r²SCAN+rVV10 predicts that Ag5TiS4 (space group P-1) has a formation energy per atom of -0.49 eV/atom. r²SCAN+rVV10 gives Cu4Bi2O (space group P-1) a formation energy per atom of -0.24 eV/atom.